First-principles data

Calculations on a (010) slab of monoclinic Mg2Cd3S2Se3 (Cm) (4.2 Å thick layer) with GGA-PBEsol yield an electron affinity χ of 3.65 eV.

With HISS, we obtain for rhombohedral CaGa2As2O7 (R32) a second-order elastic constant C13 of 29.66 GPa, a second-order elastic constant C33 of 106.6 GPa, a second-order elastic constant C44 of 14.34 GPa and a VRH Poisson's ratio of 0.337.

With HSE06+D3(BJ), we obtain for the neutral point defect V(O) in rhombohedral ThOHCl (R-3m) (supercell of 32 atoms) a calculated widest DOS gap near the Fermi level E_F of 3.338 eV and a calculated HOMO-LUMO energy gap ΔE_HL of 1.412 eV.

With SevenNet-l3i5+D3(BJ) (machine-learned potential), we obtain for tetragonal calcium zinc oxide (Ca4ZnO5) (I4) a bulk modulus B_0 of 111 GPa.

Calculations on the point defect Bi(Ru) (site 1 of 2) in nine-layer rhombohedral barium ruthenium trioxide (1 in every 6 substituted) with HSE12s yield a density of states within about 0.4 eV of the Fermi energy of 0.326 states/eV per atom.

With HSE12, we obtain for trigonal intermetallic Mg3Y3PdGa2 (P31m) a density of states within about 0.4 eV of the Fermi energy of 0.524 states/eV per atom.

With r²SCAN, we obtain for the point defect Zr(La) in tetragonal LaPtBN (P4/nmm) (1 in every 8 substituted) a substitutional energy of 1.40 eV.

Calculations on the neutral point defect V(Sn) (8-fold site) in monoclinic intermetallic Co5Ga3Sn2 (P21/m) (supercell of 40 atoms) with r²SCAN yield a spin polarization near the Fermi level of -40.56 % and a maximum spin magnetic moment on a single atom of 1.621 μB.